Computed values

Q: What does DFT (r2SCAN) give for the Σ51 (117)[1-10] symmetric tilt grain boundary in fcc Rh (remark: this method missed its lab check)?
A: The grain boundary energy is 1.437 J m-2 and the area-normalized excess volume is 0.22 angstrom.

Q: What does RPBE give for the Σ25 (534)[11-2] symmetric tilt grain boundary in rock-salt TiN (remark: not checked against measurements)?
A: The grain boundary energy is 2.174 J m-2.

Task: estimate the DFT (PBEsol) result for the Σ3 asymmetric tilt GB in fcc Ir, (771) plane of one grain facing (113) of the other, tilt axis [1-10] (remark: the same calculation in r2SCAN missed its lab check).
Answer: grain boundary energy 1.077 J m-2

Task: estimate the DFT (PBEsol) result for the asymmetric 50.1° grain boundary (2 -3 0)/(-2 8 -7) (Σ39) in CsCl-type RuAl (remark: not checked against measurements).
Answer: grain boundary energy 1.75 J m-2